According to r2SCAN meta-GGA, a Mg-for-Si substitution (MgSi) in titanium disilicide in Fddd (lattice parameters ordered a < b < c) (remark: not checked against measurements) has a defect formation energy relative to the lowest-energy Mg site at the Ti-rich limit where a native defect becomes spontaneous of 0.00 eV, a defect formation energy relative to the lowest-energy Mg site at the Si-rich limit where a native defect becomes spontaneous of 3.25 eV and a defect formation energy relative to the lowest-energy Mg site, with chemical potentials halfway between their extremes of 0.51 eV. According to r2SCAN meta-GGA, a Mg-for-Al substitution (MgAl) in niobium trialuminide in I4/mmm (Al site, Wyckoff position 4d, Al3Ti-type (D0_22)) (remark: not checked against measurements) has a defect formation energy relative to the lowest-energy Mg site at the Al-rich limit where a native defect becomes spontaneous of 1.41 eV, a defect formation energy relative to the lowest-energy Mg site at the Nb-rich limit where a native defect becomes spontaneous of 0.18 eV and a defect formation energy relative to the lowest-energy Mg site, with chemical potentials halfway between their extremes of 0.18 eV. At the DFT (PBEsol) level, a Mg-for-Al substitution (MgAl) in nickel monoaluminide in Pm-3m (remark: not checked against measurements) shows a defect formation energy relative to the lowest-energy Mg site at the Ni-rich limit where a native defect becomes spontaneous of 0.00 eV, a defect formation energy relative to the lowest-energy Mg site at the Al-rich limit where a native defect becomes spontaneous of 0.00 eV and a defect formation energy relative to the lowest-energy Mg site, with chemical potentials halfway between their extremes of 0.00 eV. According to DFT (PBEsol), Mg on Al's site in CuAl in C2/m (the 4i Al site whose nearest neighbor is Cu at 2.50 Å, cell with β = 125°) (remark: not checked against measurements) has a defect formation energy relative to the lowest-energy Mg site at the Cu-rich limit where a native defect becomes spontaneous of 0.13 eV, a defect formation energy relative to the lowest-energy Mg site at the Al-rich limit where a native defect becomes spontaneous of 0.13 eV and a defect formation energy relative to the lowest-energy Mg site, with chemical potentials halfway between their extremes of 0.13 eV. At the r2SCAN meta-GGA level, a Mg-for-Al substitution (MgAl) in zirconium trialuminide in I4/mmm (4e sublattice of Al, Strukturbericht D0_23) (remark: not checked against measurements) shows a defect formation energy relative to the lowest-energy Mg site at the Al-rich limit where a native defect becomes spontaneous of 1.19 eV, a defect formation energy relative to the lowest-energy Mg site at the Zr-rich limit where a native defect becomes spontaneous of 0.03 eV and a defect formation energy relative to the lowest-energy Mg site, with chemical potentials halfway between their extremes of 0.03 eV. According to r2SCAN meta-GGA, a Mg-for-Si substitution (MgSi) in cobalt disilicide in Fm-3m (remark: not checked against measurements) has a defect formation energy relative to the lowest-energy Mg site at the Co-rich limit where a native defect becomes spontaneous of 0.00 eV, a defect formation energy relative to the lowest-energy Mg site at the Si-rich limit where a native defect becomes spontaneous of 0.35 eV and a defect formation energy relative to the lowest-energy Mg site, with chemical potentials halfway between their extremes of 0.11 eV. According to RPBE, a Mg-for-Ni substitution (MgNi) in nickel monosilicide in Pnma (remark: not checked against measurements) has a defect formation energy relative to the lowest-energy Mg site at the Ni-rich limit where a native defect becomes spontaneous of 3.17 eV, a defect formation energy relative to the lowest-energy Mg site at the Si-rich limit where a native defect becomes spontaneous of 0.00 eV and a defect formation energy relative to the lowest-energy Mg site, with chemical potentials halfway between their extremes of 1.30 eV. At the r2SCAN meta-GGA level, the Mg interstitial (Mg_i) in Ni2Al3 in P-3m1 (remark: not checked against measurements) shows a defect formation energy relative to the lowest-energy Mg site at the Ni-rich limit where a native defect becomes spontaneous of 0.25 eV, a defect formation energy relative to the lowest-energy Mg site at the Al-rich limit where a native defect becomes spontaneous of 0.00 eV and a defect formation energy relative to the lowest-energy Mg site, with chemical potentials halfway between their extremes of 0.00 eV.